First-principles data

With r2SCAN+rVV10, we obtain for Th2BCl2 [R-3m] a cell volume per atom of 25.8 Å³/atom.

Calculations on the Be2Co3Si (10-10) surface [P-3m1] (no spin) with r²SCAN yield a work function Φ of 4.69 eV.